Relaxed structures from a DFT study of B on Si's site at the Si core of the 90° Shockley partial in SiC (F-43m)

They can include metastable forms and reference structures, such as a clean host or a free molecule. Learned potentials proposed many of the starting structures, and made any amorphous part.

The defect in the dipole's cell (BC288Si287, charge +3), relaxed in r2SCAN:
576
Lattice="15.0888 -15.1411 0.0158 16.9147 15.1411 -0.0209 0 0 12.3218" pbc="T T T"
C 15.703 -12.92 0.02
Si 17.435 -12.258 0.022
C 12.054 -10.423 0.014
C 17.384 -10.381 0.016
Si 13.832 -9.783 0.013
Si 19.13 -9.72 0.012
C 8.447 -7.886 0.02
Si 10.248 -7.263 0.007
Si 22.704 -4.781 0.017
Si 6.664 -4.654 0.014
C 22.758 -2.898 0.017
C 27.856 -2.922 0.006
C 6.677 -2.7 0.013
Si 2.905 -2.178 0.025
Si 0.81 0.334 0.017
C 5.781 2.206 0.015
C 27.267 2.153 0.007
Si 29.041 2.823 -0.001
C 12.822 4.721 -0.007
C 18.144 4.74 -0.006
C 23.545 4.683 0.028
Si 25.35 5.323 0.006
Si 14.605 5.361 -0.007
Si 19.949 5.365 0.001
C 9.329 7.225 -0.006
C 14.627 7.241 0
C 19.979 7.273 0.001
Si 11.099 7.844 0.013
Si 16.401 7.886 -0.004
Si 21.774 7.909 0.009
C 11.085 9.705 0.043
C 16.377 9.776 -0.005
C 21.779 9.837 0
Si 12.834 10.35 0.002
Si 18.145 10.417 -0.005
C 18.061 12.31 -0.007
Si 14.483 12.905 -0.015
C 2.635 -0.29 0.054
B 5.644 0.608 0.068
Si 23.539 2.755 0.063
Si 24.53 -2.324 0.167
C 25.061 -0.502 0.606
C 26.597 -0.498 1.317
C 20.014 -10.345 1.544
C 16.489 -7.878 1.546
C 21.77 -7.872 1.538
Si 12.933 -7.268 1.546
Si 23.543 -7.289 1.546
Si 18.257 -7.238 1.545
C 12.975 -5.366 1.538
C 18.293 -5.36 1.537
Si 9.395 -4.708 1.53
Si 14.779 -4.738 1.535
Si 20.069 -4.743 1.54
C 20.15 -2.862 1.53
C 9.468 -2.797 1.502
C 14.883 -2.844 1.526
Si 21.928 -2.268 1.546
Si 11.335 -2.202 1.51
Si 16.699 -2.206 1.523
Si 5.703 -2.082 1.536
C 22.168 -0.379 1.481
C 11.592 -0.309 1.477
C 16.92 -0.318 1.503
C 5.548 -0.154 1.494
Si 13.419 0.324 1.495
Si 18.753 0.316 1.484
Si 30.18 0.311 1.52
Si 8.3 0.49 1.474
C 13.596 2.204 1.517
C 18.944 2.203 1.517
C 8.344 2.3 1.524
Si 15.397 2.847 1.52
Si 20.787 2.809 1.526
Si 4.947 2.943 1.546
Si 10.144 2.892 1.518
C 10.181 4.745 1.528
C 15.475 4.731 1.53
C 20.839 4.715 1.538
C 26.242 4.661 1.541
Si 6.675 5.423 1.517
Si 11.963 5.359 1.532
Si 17.267 5.373 1.532
C 11.978 7.222 1.548
C 17.294 7.265 1.536
Si 13.744 7.865 1.54
Si 19.082 7.904 1.538
C 13.721 9.742 1.545
C 19.071 9.81 1.536
Si 15.473 10.394 1.535
Si 20.858 10.46 1.538
C 15.39 12.28 1.526
Si 17.129 12.933 1.53
C 16.908 14.825 1.533
C 13.053 -12.939 1.553
Si 14.806 -12.292 1.56
C 14.735 -10.405 1.555
Si 11.13 -9.817 1.556
Si 16.495 -9.76 1.556
C 11.135 -7.901 1.551
Si 7.55 -7.238 1.561
C 23.546 -5.446 1.553
C 7.571 -5.295 1.554
Si 25.297 -4.839 1.62
C 3.897 -2.759 1.555
Si 26.974 -2.333 1.553
Si 3.457 0.407 1.565
C 3.237 2.261 1.554
Si 26.266 2.721 1.553
Si 22.651 5.33 1.566
C 22.671 7.26 1.55
C 25.271 -2.998 1.712
C 24.379 2.106 1.654
Si 23.92 0.232 1.865
Si 8.606 -2.157 3.049
C 9.046 -0.297 2.977
C 14.244 -0.321 3.043
C 19.536 -0.33 3.043
C 29.291 -0.34 3.018
Si 10.821 0.349 3.017
Si 16.084 0.325 3.047
Si 21.336 0.272 3.01
Si 27.406 0.261 2.965
C 10.976 2.222 3.049
C 15.713 -12.922 3.102
Si 17.445 -12.265 3.116
C 12.05 -10.43 3.094
C 17.388 -10.39 3.1
Si 13.83 -9.787 3.093
Si 19.133 -9.737 3.095
C 8.445 -7.888 3.099
C 13.826 -7.893 3.086
C 19.128 -7.874 3.086
Si 10.244 -7.258 3.091
Si 15.607 -7.256 3.085
Si 20.891 -7.258 3.081
C 15.649 -5.366 3.076
C 20.905 -5.408 3.08
C 10.276 -5.334 3.084
Si 22.674 -4.841 3.086
Si 12.095 -4.733 3.076
Si 17.435 -4.73 3.076
Si 6.665 -4.644 3.095
C 22.68 -3.017 3.082
C 27.861 -2.906 3.101
C 12.181 -2.825 3.07
C 17.535 -2.844 3.067
C 6.676 -2.65 3.096
Si 2.912 -2.188 3.092
Si 14.029 -2.213 3.064
Si 19.328 -2.218 3.067
C 2.69 -0.291 3.103
Si 0.838 0.335 3.082
C 16.255 2.21 3.057
C 21.648 2.16 3.09
C 27.243 2.159 3.067
C 5.789 2.392 3.105
Si 18.072 2.845 3.059
Si 29.03 2.812 3.066
Si 12.762 2.855 3.053
Si 7.524 3.007 3.068
C 12.827 4.726 3.071
C 18.146 4.738 3.07
C 23.541 4.682 3.128
C 7.559 4.832 3.059
Si 25.349 5.32 3.088
Si 9.329 5.404 3.067
Si 14.608 5.364 3.07
Si 19.951 5.362 3.077
C 9.338 7.249 3.075
C 14.628 7.242 3.078
C 19.979 7.271 3.078
Si 11.108 7.846 3.094
Si 16.401 7.887 3.076
Si 21.775 7.908 3.085
C 11.098 9.695 3.124
C 16.377 9.776 3.074
C 21.779 9.841 3.079
Si 12.836 10.356 3.09
Si 18.144 10.415 3.074
C 18.064 12.31 3.067
Si 14.478 12.914 3.058
Si 6.024 0.568 3.219
Si 23.528 2.756 3.183
Si 24.363 -2.347 3.263
C 23.845 -0.513 3.727
Si 8.119 0.554 4.326
C 22.302 -0.499 4.397
C 26.741 -0.384 4.549
C 13.041 -12.943 4.629
Si 14.802 -12.3 4.64
C 14.733 -10.412 4.635
C 20.018 -10.34 4.649
Si 11.149 -9.795 4.635
Si 16.494 -9.765 4.637
C 11.145 -7.889 4.629
C 16.488 -7.883 4.627
C 21.774 -7.863 4.626
Si 12.938 -7.263 4.624
Si 23.547 -7.276 4.633
Si 7.546 -7.241 4.639
Si 18.255 -7.243 4.625
C 12.98 -5.363 4.614
C 18.29 -5.368 4.618
C 23.55 -5.427 4.639
C 7.561 -5.298 4.637
Si 20.063 -4.757 4.618
Si 9.38 -4.699 4.628
Si 14.782 -4.737 4.614
C 20.138 -2.886 4.611
C 3.844 -2.816 4.634
C 9.429 -2.759 4.63
C 14.885 -2.842 4.603
Si 21.911 -2.325 4.604
Si 26.97 -2.274 4.631
Si 5.614 -2.151 4.638
Si 11.312 -2.206 4.617
Si 16.7 -2.205 4.604
C 11.577 -0.307 4.586
C 16.908 -0.316 4.593
Si 13.467 0.34 4.587
Si 18.73 0.32 4.586
Si 30.164 0.308 4.576
C 3.249 2.241 4.645
C 13.605 2.215 4.598
C 18.93 2.209 4.605
C 8.411 2.355 4.578
Si 20.766 2.822 4.613
Si 26.337 2.801 4.639
Si 4.948 2.949 4.648
Si 10.163 2.921 4.572
Si 15.412 2.853 4.599
C 15.478 4.734 4.61
C 20.831 4.724 4.622
C 26.277 4.706 4.624
C 10.204 4.768 4.602
Si 22.643 5.339 4.648
Si 6.681 5.432 4.61
Si 11.974 5.376 4.611
Si 17.269 5.37 4.611
C 11.986 7.233 4.631
C 17.29 7.259 4.616
C 22.665 7.263 4.631
Si 13.75 7.869 4.62
Si 19.075 7.891 4.619
C 13.727 9.741 4.624
C 19.054 9.789 4.615
Si 15.475 10.398 4.614
Si 20.832 10.427 4.619
C 15.392 12.288 4.603
Si 17.134 12.933 4.607
C 16.92 14.826 4.594
Si 25.309 -4.825 4.678
C 25.287 -2.975 4.736
C 5.238 -0.271 4.705
Si 3.447 0.359 4.676
C 24.553 2.14 4.74
Si 24.991 0.257 4.953
Si 21.509 0.263 6.039
C 12.197 -2.836 6.139
C 17.54 -2.84 6.146
Si 8.389 -2.177 6.127
Si 14.038 -2.214 6.141
Si 19.34 -2.215 6.142
C 8.064 -0.263 6.055
C 14.263 -0.319 6.13
C 19.621 -0.333 6.088
C 29.378 -0.342 6.132
Si 16.086 0.326 6.131
Si 27.574 0.26 6.083
Si 11.082 0.495 6.117
C 16.254 2.212 6.143
C 21.679 2.161 6.131
C 10.997 2.295 6.135
Si 18.07 2.848 6.144
Si 12.809 2.894 6.141
Si 7.562 2.973 6.123
C 7.567 4.807 6.143
Si 9.335 5.398 6.144
Si 14.487 12.906 6.146
C 15.711 -12.925 6.183
Si 17.446 -12.271 6.192
C 12.054 -10.425 6.175
C 17.39 -10.389 6.179
Si 13.832 -9.785 6.175
Si 19.133 -9.722 6.179
C 8.444 -7.884 6.181
C 13.827 -7.891 6.166
C 19.134 -7.857 6.169
Si 10.246 -7.262 6.168
Si 15.608 -7.254 6.165
Si 20.902 -7.236 6.165
C 15.65 -5.364 6.156
C 20.93 -5.37 6.163
C 10.281 -5.345 6.156
Si 22.705 -4.78 6.178
Si 6.62 -4.691 6.179
Si 12.1 -4.741 6.152
Si 17.437 -4.729 6.156
C 22.759 -2.897 6.178
C 27.86 -2.918 6.167
C 6.572 -2.771 6.18
Si 2.9 -2.192 6.185
C 2.656 -0.3 6.214
Si 0.826 0.328 6.179
Si 6.035 0.423 6.231
C 27.268 2.153 6.168
C 5.86 2.283 6.174
Si 23.539 2.755 6.224
Si 29.042 2.821 6.16
C 12.838 4.748 6.153
C 18.143 4.737 6.154
C 23.543 4.683 6.189
Si 25.348 5.323 6.167
Si 14.62 5.375 6.153
Si 19.946 5.359 6.162
C 9.34 7.242 6.155
C 14.631 7.249 6.16
C 19.97 7.261 6.162
Si 11.106 7.855 6.174
Si 16.403 7.889 6.157
Si 21.762 7.891 6.17
C 11.089 9.713 6.203
C 16.375 9.776 6.156
C 21.75 9.805 6.162
Si 12.838 10.355 6.163
Si 18.142 10.412 6.156
C 18.057 12.305 6.153
Si 24.531 -2.323 6.328
C 25.062 -0.501 6.767
C 26.598 -0.497 7.478
C 9.426 -2.763 7.634
C 22.168 -0.378 7.642
C 11.607 -0.3 7.65
Si 18.755 0.316 7.645
Si 8.477 0.537 7.618
C 13.054 -12.94 7.713
Si 14.808 -12.295 7.72
C 14.736 -10.408 7.715
C 20.023 -10.354 7.708
Si 11.13 -9.819 7.715
Si 16.496 -9.763 7.715
C 11.135 -7.903 7.707
C 16.49 -7.88 7.706
C 21.773 -7.869 7.701
Si 12.934 -7.27 7.704
Si 23.546 -7.285 7.708
Si 7.546 -7.24 7.725
Si 18.257 -7.238 7.707
C 12.977 -5.367 7.694
C 18.294 -5.36 7.699
C 23.547 -5.443 7.715
C 7.558 -5.294 7.718
Si 9.379 -4.7 7.68
Si 14.781 -4.739 7.693
Si 20.069 -4.743 7.702
C 20.151 -2.862 7.692
C 3.86 -2.797 7.729
C 14.886 -2.842 7.683
Si 21.929 -2.268 7.708
Si 26.976 -2.332 7.714
Si 11.315 -2.205 7.655
Si 16.702 -2.205 7.683
C 16.921 -0.317 7.665
Si 13.477 0.345 7.669
Si 30.186 0.31 7.68
C 3.258 2.242 7.715
C 13.61 2.219 7.681
C 18.944 2.203 7.679
C 8.397 2.331 7.677
Si 26.266 2.72 7.714
Si 20.787 2.808 7.688
Si 4.965 2.929 7.714
Si 10.179 2.929 7.703
Si 15.413 2.856 7.686
C 15.479 4.736 7.693
C 20.838 4.713 7.7
C 26.241 4.66 7.702
C 10.199 4.769 7.69
Si 22.65 5.327 7.728
Si 6.681 5.427 7.682
Si 11.976 5.376 7.699
Si 17.269 5.373 7.695
C 11.984 7.233 7.71
C 17.291 7.263 7.698
C 22.668 7.256 7.713
Si 13.749 7.871 7.703
Si 19.076 7.896 7.701
C 13.723 9.746 7.707
C 19.058 9.796 7.7
Si 15.475 10.395 7.698
Si 20.838 10.437 7.703
C 15.391 12.281 7.688
Si 17.131 12.931 7.693
C 16.916 14.823 7.694
Si 25.299 -4.837 7.782
Si 5.643 -2.14 7.754
C 5.395 -0.238 7.838
Si 3.49 0.367 7.754
C 24.379 2.107 7.816
C 25.272 -2.997 7.873
Si 23.92 0.232 8.026
C 9.086 -0.289 9.123
Si 27.407 0.261 9.125
C 13.825 -7.893 9.245
C 19.128 -7.876 9.246
Si 10.245 -7.259 9.244
Si 15.606 -7.255 9.244
Si 20.891 -7.26 9.244
C 15.649 -5.365 9.235
C 20.905 -5.409 9.242
C 10.277 -5.336 9.227
Si 22.674 -4.841 9.248
Si 12.096 -4.734 9.227
Si 17.434 -4.73 9.236
C 22.68 -3.017 9.244
C 12.183 -2.826 9.207
C 17.535 -2.843 9.227
Si 8.609 -2.151 9.211
Si 14.031 -2.212 9.218
Si 19.328 -2.218 9.228
C 14.247 -0.32 9.217
C 19.535 -0.33 9.205
C 29.292 -0.34 9.177
Si 0.839 0.331 9.25
Si 16.087 0.326 9.213
Si 21.336 0.272 9.172
Si 10.85 0.353 9.214
C 10.986 2.228 9.221
C 16.255 2.211 9.223
C 27.243 2.158 9.227
Si 18.073 2.845 9.224
Si 29.03 2.812 9.226
Si 12.77 2.858 9.23
Si 7.537 2.997 9.237
C 12.83 4.729 9.235
C 18.147 4.738 9.233
C 7.563 4.825 9.219
Si 25.349 5.319 9.249
Si 9.331 5.405 9.233
Si 14.611 5.366 9.235
Si 19.951 5.362 9.24
C 9.338 7.25 9.238
C 14.628 7.243 9.241
C 19.979 7.271 9.241
Si 16.401 7.887 9.239
Si 21.776 7.908 9.249
C 16.376 9.775 9.238
C 21.779 9.842 9.244
Si 18.143 10.414 9.239
C 18.06 12.307 9.236
Si 14.478 12.914 9.22
C 15.713 -12.924 9.26
Si 17.446 -12.269 9.267
C 12.05 -10.431 9.253
C 17.387 -10.392 9.256
Si 13.829 -9.787 9.252
Si 19.133 -9.741 9.253
C 8.445 -7.889 9.26
Si 6.665 -4.64 9.27
C 27.861 -2.906 9.262
C 6.674 -2.641 9.283
Si 2.904 -2.188 9.27
C 2.675 -0.295 9.284
C 21.647 2.16 9.252
C 5.811 2.365 9.269
Si 23.528 2.756 9.345
C 23.541 4.682 9.29
Si 11.108 7.847 9.258
C 11.098 9.695 9.286
Si 12.836 10.357 9.253
Si 24.363 -2.347 9.425
Si 6.032 0.537 9.49
C 23.845 -0.513 9.889
Si 8.174 0.515 10.535
C 22.301 -0.499 10.558
C 26.74 -0.385 10.709
Si 18.728 0.32 10.749
Si 30.159 0.308 10.737
C 8.392 2.338 10.741
C 13.038 -12.942 10.789
Si 14.8 -12.298 10.796
C 14.731 -10.41 10.794
C 20.013 -10.346 10.805
Si 11.149 -9.795 10.794
Si 16.492 -9.763 10.793
C 11.145 -7.888 10.786
C 16.486 -7.881 10.786
C 21.773 -7.872 10.787
Si 12.938 -7.262 10.783
Si 23.544 -7.281 10.796
Si 7.55 -7.24 10.802
Si 18.253 -7.243 10.784
C 12.978 -5.361 10.771
C 18.288 -5.368 10.778
C 23.548 -5.431 10.801
C 7.574 -5.298 10.797
Si 20.062 -4.757 10.779
Si 25.307 -4.827 10.84
Si 9.396 -4.71 10.776
Si 14.78 -4.736 10.772
C 20.137 -2.886 10.773
C 3.867 -2.789 10.807
C 9.472 -2.796 10.758
C 14.883 -2.842 10.761
Si 21.911 -2.325 10.766
Si 26.968 -2.276 10.792
Si 11.337 -2.207 10.762
Si 16.697 -2.205 10.765
C 11.596 -0.315 10.759
C 16.906 -0.316 10.758
Si 13.426 0.325 10.768
Si 3.439 0.374 10.848
C 13.598 2.204 10.766
C 18.93 2.209 10.767
C 3.233 2.251 10.799
Si 15.4 2.847 10.767
Si 20.766 2.823 10.776
Si 26.337 2.801 10.8
Si 4.94 2.939 10.805
Si 10.15 2.906 10.758
C 15.475 4.73 10.773
C 20.832 4.726 10.785
C 26.277 4.706 10.785
C 10.196 4.758 10.765
Si 22.644 5.342 10.81
Si 6.676 5.419 10.771
Si 11.967 5.367 10.778
Si 17.267 5.37 10.774
C 11.983 7.226 10.793
C 17.293 7.261 10.778
C 22.669 7.267 10.793
Si 13.747 7.865 10.783
Si 19.079 7.898 10.781
C 13.725 9.737 10.786
C 19.064 9.799 10.779
Si 15.474 10.396 10.777
Si 20.846 10.448 10.783
C 15.388 12.287 10.766
Si 17.129 12.934 10.771
C 16.908 14.827 10.757
C 25.285 -2.977 10.897
Si 5.64 -2.079 10.859
C 24.553 2.14 10.901
C 5.258 -0.18 11.04
Si 24.99 0.257 11.114
C 8.781 -0.254 12.195
C 19.62 -0.333 12.25
Si 21.509 0.263 12.2
Si 27.572 0.259 12.244
C 13.825 -7.888 12.327
C 19.132 -7.855 12.327
Si 15.606 -7.253 12.326
Si 20.9 -7.238 12.325
C 10.287 -5.35 12.317
C 15.647 -5.363 12.317
C 20.929 -5.372 12.323
Si 12.102 -4.74 12.314
Si 17.434 -4.729 12.316
C 12.204 -2.841 12.3
C 17.537 -2.84 12.307
Si 8.56 -2.16 12.285
Si 14.037 -2.213 12.303
Si 19.338 -2.215 12.303
C 14.258 -0.324 12.295
C 29.373 -0.343 12.294
Si 16.072 0.323 12.295
Si 10.759 0.362 12.269
C 10.952 2.228 12.297
C 16.252 2.209 12.305
C 21.68 2.161 12.292
Si 12.753 2.848 12.304
Si 18.066 2.848 12.306
Si 7.503 2.91 12.286
C 7.54 4.766 12.304
Si 9.315 5.372 12.305
